Simulation summary

Q: What does PBEsol ΔSCF on r2SCAN+rVV10 geometries give for an I atom (in I3Ti; bonded to Ti) of reacted TiI4 (split into I3Ti (on O and Zr) and I (on Zr)) on pristine (-111) facet of m-ZrO2 (adsorbed at a surface density of 0.75 × 10¹⁴ per cm²) (remark: its lab check passed, but had no case like this; other products may be lower)?
A: The I 3d5/2 binding energy (referenced to the vacuum level of the adsorbate-free surface, calibrated to one measured line) is 624.00 eV.